PBEsol+DMFT run on titanium dioxide-II, -1% biaxial strain in the (001) plane finished: largest persistent d-electron local moment in the paramagnet = 0.000 μ_B, maximum instantaneous local moment of a d shell = 1.155 μ_B